amorphous InGaZnO4 cooled from the melt at 3 K/ps, O atom (bonded to 2 In, 1 Ga and 1 Zn at 1.86 to 2.42 Å), defect-free, melt-quenched sample 3 by DFT (r2SCAN) (remark: such values missed their lab check; a learned potential made the glass) → quadrupole coupling C_Q of ¹⁷O 5.19 MHz, field-gradient asymmetry η 0.50